First-principles data

At the PET-MAD-S 1.6 (machine-learned potential) level, Cs$_{2}$SiSe$_{4}$ in C2/m shows a formation energy of -1.05 eV/atom.
At the PBE level, CuZnO$_{2}$ (copper zinc oxide) in P3m1 shows a formation energy of -0.90 eV/atom.
At the LAK level, NaLaTi2O6 in P4/mmm shows a formation energy of -3.41 eV/atom.
At the LDA level, MgSnS$_{2}$ (magnesium tin sulfide) in P4/nmm (remark: doubtful: it includes the strain energy of another functional's geometry) shows a formation energy of -0.79 eV/atom.
At the PBE level, CdZnSeTe in P3m1 shows a formation energy of -0.42 eV/atom.
At the LAK level, MoIr$_{2}$B$_{4}$ (molybdenum iridium boride) in Immm (remark: doubtful: it includes the strain energy of another functional's geometry) shows a formation energy of -0.20 eV/atom.
At the PBE level, SrSc2TiO6 in Imm2 (remark: doubtful: it includes the strain energy of another functional's geometry) shows a formation energy of -3.18 eV/atom.
According to PET-MAD-S 1.6 (machine-learned potential), PbMgCdSn$_{2}$S$_{5}$ in Amm2 has a formation energy of -0.75 eV/atom.
At the PBEsol level, MgCdTe$_{2}$ (magnesium cadmium telluride) in I-42d shows a formation energy of -0.60 eV/atom.
At the MACE-MPA-0 (machine-learned potential) level, CoCu2 in P-3m1 shows a formation energy of 0.10 eV/atom.
According to PBEsol, YAlN2 in P4/mmm has a formation energy of -1.18 eV/atom.
At the rev-vdW-DF2 level, NbSi$_{3}$C$_{2}$Ge$_{2}$ in P3m1 shows a formation energy of 0.14 eV/atom.
According to PBE, TaNbSe$_{5}$ (tantalum niobium selenide) in Pm has a formation energy of -0.51 eV/atom.
At the SCAN level, HfZrSi$_{2}$O$_{8}$ in C222 (remark: doubtful: it includes the strain energy of another functional's geometry) shows a formation energy of -3.20 eV/atom.
At the PBE+D3(BJ) level, Hf$_{3}$VS$_{8}$ (hafnium vanadium sulfide) in P2/m shows a formation energy of -1.47 eV/atom.
At the r²SCAN level, MnFe$_{4}$Ni$_{11}$ intermetallic in Cm (remark: doubtful: it includes the strain energy of another functional's geometry) shows a formation energy of -0.09 eV/atom.